a single Fe adatom on Ir(111); r2SCAN+rVV10; shortest interatomic distance to Ir at the top of the lowest hopping barrier: 2.36 Å; Δz from the clean surface's topmost atom, at the saddle point of the hop with the lowest activation energy: 1.88 Å; QTAIM (Bader) charge at the saddle point of the lowest-barrier hop: 0.66 e; magnitude of the Hirshfeld atomic spin population N↑ − N↓ of the adatom at the easiest hop's saddle point: 3.51 μB